{"formula": "GaN", "case": "Sc substituting for Ga next to a vacant Ga site, charge -1, spin 1, about Cs symmetry, nucleus: Ga with 4 N at 1.92 to 1.94 Å, 1.93 Å from the atom with the most spin, mean of 2 alike", "xc": "r2SCAN on HSE06 geometries", "⁶⁹Ga quadrupole coupling constant [MHz]": 8.76, "spin density integrated over the atom's Voronoi cell [electrons]": -0.004}
{"formula": "Ge adatom on Pd(100)", "xc": "transition-state theory on PBEsol", "remark": "the same calculation in r2SCAN+rVV10 missed its lab check on barriers", "hop frequency per pathway in the easiest direction at 25 °C [s⁻¹]": 1.7e-08, "hop frequency per pathway in the easiest direction at 100 °C [s⁻¹]": 0.00022, "hop frequency per pathway in the easiest direction at 250 °C [s⁻¹]": 11, "hop frequency per pathway in the easiest direction at 400 °C [s⁻¹]": 4200}
{"formula": "SiO2 on 4H-SiC(11-20)", "case": "O atom (bonded to 2 Si at 1.63 Å with an angle of 131°; 2.2 Å from the defect's centre; 0.8 Å into the 4H-SiC from the interface) at a Si vacancy (charge -1; spin moment 1 μB; 2.2 Å into the 4H-SiC from the interface) in a stack", "xc": "r2SCAN ΔSCF on HSE06 geometries", "remark": "atoms' shifts narrowly missed their lab check; one small model of the interface; the mean of any spin-split line; includes a wider rearrangement of the stack; atoms move off their sites; includes this model's interface dipole", "O 1s chemical shift from the average binding energy in the bulk-like region of the amorphous SiO2 in the absence of the defect [eV]": -1.38}
{"formula": "gaseous Ga(SH)", "case": "name: (sulfanyl)gallium", "xc": "G0W0@ωB97X-D3(BJ)//ωB97X-D3(BJ)", "remark": "not checked against measurements", "ionisation energy of occupied level 2, counted from the highest, degenerate levels grouped [eV]": 9.6, "ionisation energy of occupied level 3, counted from the highest, degenerate levels grouped [eV]": 12.7, "ionisation energy of occupied level 4, counted from the highest, degenerate levels grouped [eV]": 14.0, "ionisation energy of occupied level 5, counted from the highest, degenerate levels grouped [eV]": 21.8, "ionisation energy of occupied level 6, counted from the highest, degenerate levels grouped [eV]": 26.6}
{"formula": "amorphous Ga-Zn oxide (Ga:Zn = 1:5)", "case": "Zn atom (bonded to 4 O; 2.51 Å from the defect) at interstitial H (charge -1; as a hydroxyl; nearest metals Zn at 2.4 Å, Zn at 2.5 Å, Zn at 2.5 Å, Zn at 2.8 Å and Zn at 3.1 Å)", "xc": "HSE06 on r2SCAN geometries", "remark": "such values missed their lab check; a learned potential made the glass; it may ionize in a larger cell; metals trap two of the electrons, and in HSE06 such forms are almost never as stable as charge +1", "nuclear quadrupole coupling constant C_Q of ⁶⁷Zn [MHz]": -20.1}
{"formula": "SiO2 on (001) silicon (model 3)", "case": "Si vacancy with added 3 H (charge 0; spin moment 1 μB; 3.3 Å into the Si from the interface; nearest its centre are H at 1.1 Å, H at 1.2 Å and H at 1.2 Å) in a stack", "xc": "PBEsol on HSE06 geometries", "remark": "atoms' shifts narrowly missed their lab check; one small model of the interface", "change in initial-state O 1s binding energy caused by the defect at one atom 4.3 Å from its centre [eV]": 0.00, "change in initial-state Si 2p binding energy caused by the defect at one atom 4.4 Å from its centre [eV]": 0.03, "change in initial-state Si 2p binding energy caused by the defect at one atom 4.6 Å from its centre [eV]": 0.01}
{"formula": "bixbyite In2O3", "case": "interstitial Ni atom, charge state +2, 2 unpaired electrons, free-carrier scattering neglected, defect concentration 1 × 10²⁰ cm⁻³", "xc": "r2SCAN + T-matrix and Boltzmann transport", "remark": "this method missed its lab check on dopants that give free carriers; the defect's scattering is probably a little low; leaves out scattering by the defect's spin or reorientation", "average inverse relaxation time for phonon-defect scattering at 0.5 THz (force-constant change ΔK only) [ns⁻¹]": 0.028, "average inverse relaxation time for phonon-defect scattering at 1 THz (force-constant change ΔK only) [ns⁻¹]": 0.52, "average inverse relaxation time for phonon-defect scattering at 1.5 THz (force-constant change ΔK only) [ns⁻¹]": 3.3, "average inverse relaxation time for phonon-defect scattering at 2 THz (force-constant change ΔK only) [ns⁻¹]": 14, "average inverse relaxation time for phonon-defect scattering at 3 THz (force-constant change ΔK only) [ns⁻¹]": 71, "average inverse relaxation time for phonon-defect scattering at 4 THz (force-constant change ΔK only) [ns⁻¹]": 96}
{"formula": "substrate-free Hf0.5Zr0.5O2 film with a thickness of 8 cation layers, cut parallel to the (011) plane of the polar Pca21 crystal", "case": "P ∥ c, alt. Hf/Zr planes, O swapped for 2 F on both sides, 2× per side per 37 Å²", "xc": "PBEsol on r2SCAN+rVV10 geometries", "remark": "not checked against measurements; includes the effect of the field from its faces' net charge; the bare film is only metastable", "total-energy change per oxygen atom of the bare film replaced by 2 F, with uptake of HF and release of H2O (exothermic if negative) [eV]": -2.210}
{"formula": "the reaction O3* → O2* + O* on Rh(211) precovered with 1.7 hfac per nm²", "case": "1.78 nm² cell, hfac: hexafluoroacetylacetonate", "xc": "RPBE//rev-vdW-DF2", "remark": "not checked against measurements; it may split as it lands; the layer has a lower arrangement that the search missed; the search may have missed a lower arrangement of the layer", "reaction energy with each species adsorbed separately [eV]": -2.39}
{"formula": "perovskite SrHfO3 with 1 Zn for Hf and 2 Ta for Hf in 8 formula units", "case": "lowest arrangement found, stress-free, space group P-1, pseudocubic axes a ≤ b ≤ c", "xc": "PBEsol on r2SCAN+rVV10 geometries", "remark": "this method missed its lab check", "high-frequency dielectric constant along a": 4.56, "high-frequency dielectric constant along b": 4.54, "ε∞ along c": 4.56}
{"formula": "shorted metal-ferroelectric-metal structure of Pca2_1 HfO2(001) with W(110) as top and bottom electrodes", "case": "8 cation planes thick, bcc W strained to fit the film, abrupt single-domain model, polarization counted from cubic fluorite, with 1/2 O added and 1/2 H added for each outermost cation at its top interface, polarized away from the top interface", "xc": "RPBE on r2SCAN+rVV10 geometries", "remark": "not checked against measurements; includes any change in the interface's reconstruction", "hydroxylation energy of the stoichiometric interface relative to O2 and H2 at 0 K, uncorrected [eV per OH added]": -3.63}
{"formula": "acid hydrolysis of the W–O bond in the WO3 cluster model WO2(OH)-OWO2OH by aqueous H3O⁺", "case": "cluster-continuum, 1 added explicit waters, etchant at 1 M, hydrolysis path", "xc": "PBE0-D3(BJ)/SMD//B3LYP-D4", "remark": "this method missed its lab check; the change with temperature is unreliable; rough, as its top isn't a saddle; the metal has fewer neighbors than in many solids, so may react far more easily than its film; the metal may hold too few waters; with so few waters the barrier may be far off; ωB97M-V's barriers on metals are below measured ones; forms with a further bridge, which can be much lower, were left out", "log10 of the reaction rate per bond in 1/s from the Eyring equation at 80 °C with 1 M etchant": 3.4, "log10 of the reaction rate per bond in 1/s from the Eyring equation at 160 °C with 1 M etchant": 3.5}
{"formula": "CH3Br* → CH3* + Br* on Si-terminated HfSi(210) (b < c < a)", "xc": "rev-vdW-DF2", "C-Br separation at the saddle point for the dissociating bond [Å]": 2.49, "absolute value of the transition-state imaginary frequency, frozen slab [1/cm]": 312, "net adsorbate charge at the transition state from Bader analysis [e]": -0.40, "ZPE correction to the forward barrier [eV]": -0.08}
{"formula": "gas-phase proton-transfer reaction WF3I3 + HI → WF2I4 + HF", "xc": "transition-state theory with Eckart tunneling on r2SCAN-D4//ωB97X-D3(BJ)", "remark": "the same calculation in ωB97M-V missed its lab check on rates", "base-10 logarithm of the limiting high-pressure rate constant k∞ in cm³ molecule⁻¹ s⁻¹ at 100 °C": -24.9, "base-10 logarithm of the limiting high-pressure rate constant k∞ in cm³ molecule⁻¹ s⁻¹ at 200 °C": -22.7, "base-10 logarithm of the limiting high-pressure rate constant k∞ in cm³ molecule⁻¹ s⁻¹ at 300 °C": -21.2, "base-10 logarithm of the limiting high-pressure rate constant k∞ in cm³ molecule⁻¹ s⁻¹ at 400 °C": -20.2}
{"formula": "transition state for H penetration into the Si-terminated ZrSi2(021) surface", "case": "axes c < a < b, 1.6 H atoms/nm², between its most stable site up to 2.58 Å deep and that 2.58 to 5.16 Å deep", "xc": "rev-vdW-DF2", "frequency ν of the softer of the two H vibrations perpendicular to the diffusion path, host held fixed [1/cm]": 961, "H vib. freq. (fixed host, higher of 2 modes ⊥ to path) [1/cm]": 1463}
{"formula": "reaction of HF and H3O⁺ with GeH(OH)2-GeH3 in water breaking the Ge-Ge bond (cluster model of Ge)", "case": "3 more waters included explicitly, 1 mol dm⁻³ etchant with its components already associated, proceeds associatively", "xc": "ωB97M-V/SMD//B3LYP-D4", "remark": "this method missed its lab check", "ΔEel(separated reactants → product complex) [kJ/mol]": -60.1}
{"formula": "otherwise H-covered Si(001)-2×1", "case": "band of the Si-Cl stretch of Cl bonded to Si (one mode per cell) at the reacting site before the step Cl* + H* → HCl(g) (with one atom from each of two neighbouring top atoms that aren't dimerised (SiH-Cl and GeH-H); each site atom also has an outer H), 2.4 nm² cell", "xc": "GGA-PBEsol", "remark": "not checked against measurements", "per-cell infrared absorption intensity for light polarized normal to the surface [km/mol]": 21}
{"formula": "4H-SiC", "sg": "P6_3mc", "case": "Cl substituting for C next to an interstitial F atom, h configuration on the C sublattice, M(q = +1) = 1 μ_B, M(q = 0) = 0 μ_B", "xc": "DD-r2SCAN", "remark": "from an extrapolated curve; such barriers missed their lab check, and real ones can be far lower", "classical thermal barrier for hole capture from the 1D configuration-coordinate model, starting charge state 0 [eV]": 2.28}
{"formula": "V_O + 2F defect close to the orthorhombic Hf0.5Zr0.5O2(100)/amorphous Al2O3 interface", "case": "d_int = 0.0 Å (in a-Al2O3, from interface #1)", "xc": "HSE06", "remark": "one site in one model; this method missed its lab check", "isotropic O-17 hyperfine coupling constant of the atom with the largest spin density, charge state +1 [MHz]": -55.3}
{"formula": "amorphous gallium-zinc oxide (2:1 Ga:Zn)", "case": "O atom (bonded to 3 Ga; 3.59 Å from the defect) at interstitial H (charge +1; as a hydroxyl; nearest metals Ga at 2.3 Å, Zn at 2.6 Å, Zn at 2.6 Å, Ga at 3.0 Å and Zn at 3.3 Å)", "xc": "r²SCAN", "remark": "such values missed their lab check; a learned potential made the glass", "¹⁷O quadrupole coupling constant (C_Q) [MHz]": 5.17, "electric-field-gradient (EFG) asymmetry η": 0.15}
{"formula": "α-Al2O3", "sg": "R-3c", "case": "Mg on Al's site next to Si on Al's site, charge -1, spin 1/2, about C1 symmetry, nucleus: Si with 3 O at 1.69 to 1.74 Å, part of the defect and with the most spin", "xc": "HSE06", "remark": "this charge is never the stable one; the isotropic part lacks core polarization", "²⁹Si A-tensor principal component of least magnitude [MHz]": -2445, "²⁹Si principal hyperfine coupling constant (intermediate in magnitude) [MHz]": -2446, "largest-magnitude principal component of A(²⁹Si) [MHz]": -2591}
{"formula": "amorphous InGaZnO_x (In/Ga/Zn molar ratio 2/1/2)", "case": "Zn atom (neighbours O at 1.98, 2.00 and 2.00 Å; H at 1.65 Å; nearest metal In at 2.94 Å; 1.65 Å from the defect) at interstitial H (charge -1; as H on metal; nearest metals Zn at 1.7 Å, Ga at 2.0 Å, Zn at 2.0 Å, Ga at 3.1 Å and Zn at 3.2 Å)", "xc": "LAK on r2SCAN geometries", "remark": "such values missed their lab check; a learned potential made the glass; usually not the lowest form at this charge", "nuclear quadrupole coupling constant C_Q of ⁶⁷Zn [MHz]": -15.1, "electric-field-gradient (EFG) asymmetry η": 0.67}
{"formula": "wurtzite ZnO(10-10), initially bare, with O replaced by 2 F at 6.0 per nm²", "case": "recoil ejection of ZnF from the surface, outward-normal kick to the whole ZnF group incl. shared ligands, 1 Zn-O, 2 Zn-F and 1 F-Zn bonds to the surface, Zn 0.75 Å below the highest atom, 1.34 nm² cell, 0 K, one trajectory, 12.09 eV recoil, departing fragment = kicked atoms plus ligands that stayed on them, minus any that broke away", "xc": "r2SCAN molecular dynamics", "remark": "may be off, as the trajectory didn't conserve energy well", "normal-component kinetic energy of the leaving fragment at 9.93 fs [eV]": 11.21, "normal-component kinetic energy of the leaving fragment at 20.69 fs [eV]": 9.81, "normal-component kinetic energy of the leaving fragment at 31.98 fs [eV]": 8.25, "normal-component kinetic energy of the leaving fragment at 44.39 fs [eV]": 6.53, "normal-component kinetic energy of the leaving fragment at 58.72 fs [eV]": 4.67, "normal-component kinetic energy of the leaving fragment at 73.52 fs [eV]": 3.00}
{"formula": "bilayer of GaSe-type Ga2SSe (S-Ga-Ga-Se from the bottom) on ZrS2 in AbC CaaC stacking", "case": "site order bottom to top, uppercase = anion, coherently strained layers", "xc": "rev-vdW-DF2", "remark": "not checked against measurements", "change in electrostatic potential from the bottom vacuum to the top vacuum [mV]": 403.7}